| formula | symmetry | functional | calculated direct band gap [eV] |
|---|---|---|---|
| FrCu2VS4 | Ama2 | r2SCAN+rVV10 | 1.48 |
| Rb2TaBr4F2 | C2/m, no. 12 | HSE06 | 2.57 |